Simulation summary

With r²SCAN+rVV10, we obtain for an iridium atom occupying an arsenic lattice site in alpha-arsenic selenide (4e Wyckoff site, 3 Se neighbours, mean distance 2.43 Å) a distance from the Ir atom to its nearest neighbour, As (charge -3) of 2.38 Å and a displacement of the Ir atom from the lattice site (charge -3) of 1.31 Å.